O₃ScY in R3̄ | MACE-MPA-0 (machine-learned potential) (remark: without LO-TO splitting) | highest Γ-point phonon frequency 583 1/cm
CoMn3 in P4/nmm | optB88-vdW (remark: doubtful: it includes the strain energy of another functional's geometry) | enthalpy of formation 0.03 eV atom⁻¹
Mo₃NbSe₆Te₂ in P3m1 | r2SCAN+D3(BJ) | mean atomic volume 22.0 Å^3/atom
N₃Ta₂W in P3, -4.5% biaxial strain parallel to (0001) | GGA-PBEsol | density of states within about 0.4 eV of the Fermi energy 0.387 states/eV per atom | strain energy Es 94.20 meV per atom | average in-plane stress (tensile positive) -30.78 GPa
In4GaAlAs6 in Cm | PET-MAD-S 1.6+D3(BJ) (machine-learned potential) | enthalpy of formation -0.40 eV atom⁻¹
Mn₃SeTe₃Zn in P3m1 | r²SCAN | mean atomic volume 29.7 Å^3/atom
In₃S₄SbTe₂ in Cm, -1.6% [001] uniaxial strain | HSE | maximum distance from Te to its first-shell neighbors 3.024 angstrom
C₃Ge₂ in C2/m | MS0 | electron band mass 0.64 m0
AmOBr, sheet | TM | largest atomic spin magnetic moment 5.977 Bohr magnetons
CoPb₂V₅ in P4̄m2 | MACE-MPA-0 (machine-learned potential) | bulk modulus 125 GPa
ErO₈Rb₃V₂ in P3̄m1, -1.2% biaxial strain parallel to (112̄0) | GGA-PBEsol (remark: not the ground state) | out-of-plane strain normal to (112̄0) 0.765 %
Mn3P in I-4, +0.8% uniaxial strain along [001] | r²SCAN (remark: doubtful) | strain energy Es 0.517 meV per atom | uniaxial stress (tension positive) 1.571 GPa
Co₄FePt in P6/mmm, +4.5% shear deformation between [0001] and [112̄0] | PBEsol+SOC | density of states within about 0.2 eV of the Fermi energy 0.823 states/eV per atom | largest atomic spin magnetic moment 2.676 Bohr magnetons | magnitude of the largest atomic orbital magnetic moment 0.077 Bohr magnetons
LaLuBi2 in P4/mmm | LDA | density of states within about 0.2 eV of the Fermi energy 0.139 states/eV per atom
O₃Se in P4̄2₁c, P = 6 GPa | evGW0@r2SCAN | calculated Eg (direct) 5.472 eV
scheelite AsGdO₄ | GGA-PBEsol | enthalpy of formation -2.42 eV atom⁻¹
SbSc₅Te₄ in Immm, constrained to the Sc₅AsTe₄ lattice | r2SCAN+D3(BJ) | density of states within about 0.2 eV of the Fermi energy 0.600 states/eV per atom
CaGePdSi₂ in I4mm, constrained to the CaPdGa₂Ge lattice | optB86b-vdW | calculated E_gap 0.00 eV
lithium niobate-type GeO₃Zn, -0.8% biaxial strain parallel to (112̄0) | rigid-ion Morse (force field) | mean atomic volume 9.3 Å^3/atom
F₄La₂SrTe₂ in I4/mmm | HSE12s | calculated Eg (direct) 1.311 eV
Al₂C₂Hf in P3m1 | GGA-PBEsol | mean atomic volume 13.1 Å^3/atom
AgCo₂Sn₄ in R3̄m | LDA (remark: doubtful) | density of states within about 0.2 eV of the Fermi energy 0.557 states/eV per atom
La₄N₂O₃ in C2/m, +0.8% biaxial strain parallel to (001) | r²SCAN | strain energy Es 0.927 meV per atom | average in-plane stress (tensile positive) 1.092 GPa
Co₂Fe₇ in P3̄m1, +1.5% (0001) biaxial strain, out-of-plane dimension fixed | optPBE-vdW | net magnetic moment μ 2.36 μB/atom